Simulation summary

crystal, space group, theory, magnetic moment [μB per atom]
hexagonal Ni2La, P6/mmm, DFT (PBE), 0.07
MgMnAu4Zn2, R-3m, r2SCAN meta-GGA, 0.00
WOS2, Pmn21, r2SCAN+D4, 0.00
tetragonal ZrIn2Br6, P4/mnc, r2SCAN+rVV10, 0.00
monoclinic ordered NbSe0.5S1.5, Pm, optB86b-vdW, 0.00
hexagonal Pd5La, P6/mmm, r2SCAN meta-GGA, 0.00
tetragonal Pa4La, P4/nmm, r2SCAN meta-GGA, 0.00
tetragonal Ga4Mo2Hf, I4/mmm, r2SCAN meta-GGA, 0.00
antifluorite Mg2C, -, r2SCAN+rVV10, 0.00
monoclinic MgPbCl6, C2, r2SCAN+rVV10, 0.00
AcPt, Pm-3m, DFT (PBE), 0.00
LuNi2Ga, Fm-3m, r2SCAN meta-GGA, 0.00